DFT results

amorphous ternary oxide containing indium and zinc in a mole ratio of 2 to 1, O atom (bonded to 3 In and 1 Zn; 3.96 Å from the defect) at interstitial H (charge -1; as a hydroxyl; nearest metals Zn at 2.2 Å, In at 2.3 Å, In at 2.4 Å, In at 2.6 Å and Zn at 2.7 Å)
functional: r2SCAN meta-GGA
remark: not checked against measurements; a learned potential made the glass; it may ionize in a larger cell; metals trap two of the electrons, and in HSE06 such forms are almost never as stable as charge +1; includes a lasting rearrangement of the glass; without the cell's charged background, about 0.2 eV higher per unit of positive charge; with the core hole its sign may differ
O 1s BE shift (initial state only) vs. mean O BE of the defect-free film: -0.08 eV
change in the atom's initial-state O 1s binding energy on introducing the defect: 0.12 eV

BCl3 adsorbed on amorphous Si3N4 (F: 4.3 nm⁻², NH: 4.3 nm⁻²), not dissociated, surface concentration 0.86E14 cm-2
functional: rev-vdW-DF2//r²SCAN+rVV10
remark: not checked against measurements; one small patch, and a learned potential made the glass; the surface is metastable, as it has a lower form
E_slab+ads − E_slab − E_ads,free: -0.92 eV

ordered In0.5Al0.5P [P-4m2], hafnium-on-aluminum substitution (Hf_Al)
functional: r2SCAN meta-GGA
r_min(Hf–P), charge state q = 0: 2.51 Å
off-center displacement of Hf (charge state 0): 0.02 Å

loss of cyclo[CH2CHCHCHCHCH] from adsorbed Ru(cyclo[CH2CHCHCHCHCH]), leaving adsorbed Ru and adsorbed cyclo[CH2CHCHCHCHCH], on ruthenium(10-15) covered beforehand with 11.8 O per nm², 1.35 nm² surface supercell
functional: rev-vdW-DF2
remark: this method missed its lab check on clean surfaces' barriers; the layer rearranges into a higher form than its reference, and a lower one may exist; the barrier may be too high, as the path starts above the reactants' lowest state; the search may have missed a lower arrangement of the layer; a lower path may have been missed; only an estimate, as no saddle converged
forward activation barrier from the adsorbed reactant: 1.62 eV

reaction Ni(CH2CHCH2)2* → Ni(CH2CHCH2)(CH2CHCH)* + H* on Ni-terminated δ-Ni2Si(100) (axes b < a < c) precovered with 2.9 N(CH3)2 per nm², 1.05 nm² surface supercell
functional: harmonic transition-state theory on r²SCAN+rVV10//rev-vdW-DF2
remark: the same calculation in rev-vdW-DF2 missed its lab check on clean surfaces' barriers; the layer rearranges into a higher form than its reference, and a lower one may exist; may be too fast, as any rise to the separated fragments isn't counted
log10(sr) at 300 °C, with sr the reactive sticking coefficient without blocking by the layer: 0.0

stibnite Sb2S3 [Pnma], Ag on Sb's site, on the 4c site with 6 S neighbours at a mean 2.84 Å, with the pure elements as reservoirs
functional: rev-vdW-DF2 with HSE06 band edges
remark: a lower state may be missing; not checked against measurements
energy of defect formation with the Fermi level at the gap centre: 0.82 eV
most stable charge state with the Fermi level at midgap: -2 e

the aqueous equilibrium [Bi(NO3)(H2O)7]²⁺ ⇌ [Bi(NO3)(OH)(H2O)5]⁺ + H2O + H⁺, ligand, in any protonation state: nitrate
functional: ωB97M-V/SMD//B3LYP-D4 with 12 explicit outer waters
remark: this method missed its lab check; the method's mean absolute error on like measurements is 1.6 log units; a species often fell apart among outer waters; a species may have a lower form
acid dissociation exponent at 25 °C: 3.8
ΔrG° at 25 °C: 21.6 kJ/mol

amorphous Ga-Zn oxide (Ga:Zn = 2:1), O atom (bonded to 2 Ga and 1 Zn; 2.56 Å from the defect) at an O vacancy (charge +2; the missing O was bonded to 2 Ga and 1 Zn; nearest metals Zn at 1.7 Å, Ga at 2.2 Å, Ga at 2.6 Å, Ga at 3.1 Å and Zn at 3.1 Å)
functional: r2SCAN meta-GGA
remark: not checked against measurements; a learned potential made the glass; includes a lasting rearrangement of the glass; without the cell's charged background, about 0.2 eV higher per unit of positive charge; with the core hole its sign may differ
O 1s BE shift (initial state only) vs. mean O BE of the defect-free film: 0.22 eV
change in the atom's initial-state O 1s binding energy on introducing the defect: 0.21 eV

zinc-blende indium(III) arsenide [F-43m], vanadium-on-indium substitution, neutral defect with 2 unpaired electrons, concentration 1 × 10²⁰ cm⁻³
functional: r²SCAN + T-matrix and Boltzmann transport
remark: this method missed its lab check; leaves out scattering by the defect's spin or reorientation; the host's gap nearly or wholly closes in this functional
average phonon-defect scattering rate at 0.5 THz: 0.057 ns⁻¹
average phonon-defect scattering rate at 1 THz: 1.7 ns⁻¹
average phonon-defect scattering rate at 1.5 THz: 17 ns⁻¹
average phonon-defect scattering rate at 2 THz: 58 ns⁻¹

oxygen vacancy close to the Ge(001)–GeO2 interface in structural model 2, 1.5 Å into the Ge from interface 1, total charge 0, reaction: Ge-Ge + H2 → Ge-H + H-Ge
functional: HISS + transition-state theory with a kT/h prefactor
remark: one path at one site in one model; the products have a lower arrangement; not checked against measurements
log10(k_reverse [s⁻¹]) at 125 °C, incl. ZPE: -5.2
log10(k_reverse [s⁻¹]) at 400 °C, incl. ZPE: 2.4

IGZO [P2/m], rhenium-on-gallium substitution (Re_Ga), Ga and Zn ordered in rows, charge +1, spin 3/2, about C1 symmetry, nucleus: Ga with 4 O at 1.88 to 1.92 Å, 3.18 Å from the atom with the most spin
functional: HSE06 hybrid DFT
remark: the isotropic part lacks core polarization
principal value of A(⁶⁹Ga) closest to zero: 47.8 MHz
⁶⁹Ga principal hyperfine coupling constant (second largest in magnitude): 48.0 MHz
gallium-69 hyperfine parameter along the principal axis of strongest coupling: 52.9 MHz

transition state for N diffusion into Al/Rh-terminated RhAl(110), θ_N = 1.3 atoms/nm², between the lowest energy minima in the depth ranges 0–2.15 Å and 2.15–4.3 Å
functional: rev-vdW-DF2
maximum displacement of the host atoms: 0.48 Å
host deformation energy: 1.52 eV

Hf0.5Zr0.5O2 in the monoclinic P21/c phase with cation-site fractions of 3.12% Ga and 3.12% Sc and a compensating O-site vacancy fraction of 1.56%, fully relaxed, single Hf15Zr15GaScO63 SQS
functional: DFT-LDA
mean static dielectric constant at fixed strain: 18.5
lowest eigenvalue of the clamped static dielectric tensor: 15.5
intermediate principal static κ at fixed strain: 19.3
largest principal static εr at constant strain: 20.6

single W adatom on a single pseudomorphic layer of Ru on Ta(110)
functional: GGA-PBEsol
remark: the clean slab's structure differs between functionals; the added element's arrangement is assumed
nearest-neighbor Ru distance at the saddle point of the minimum-barrier hop: 2.36 Å
Δz from the clean surface's topmost atom, at the saddle point of the hop with the lowest activation energy: 0.36 Å
Bader charge at the transition state of the lowest-barrier hop: 0.25 e
Hirshfeld spin moment (absolute value) of the diffusing adatom at the top of the lowest hopping barrier: 0.00 Bohr magnetons

H-passivated Si(100)-2×1 surface made up of H–Si–Si–H dimers, band of the antisymmetric Si-C stretch of CH3 bonded to Si (mixed with the rock of CH3 bonded to Si; one mode per cell) at the reacting site after the step Si-H* + SiMe3Cl → Si-SiMe3* + HCl, 1.2 nm² supercell
functional: rev-vdW-DF2
remark: not checked against measurements; the product may have lower forms
out-of-plane IR intensity per cell: 0.0 km/mol

amorphous ternary oxide containing indium and gallium in a mole ratio of 3 to 1, O atom (bonded to 3 In; 2.82 Å from the defect) at interstitial H (charge -1; as H on metal; nearest metals In at 1.8 Å, In at 2.1 Å, In at 2.8 Å, In at 2.9 Å and In at 3.5 Å)
functional: LAK on r²SCAN geometries
remark: such values missed their lab check; a learned potential made the glass; usually not the lowest form at this charge
C_Q (e²qQ/h) of ¹⁷O: 2.87 MHz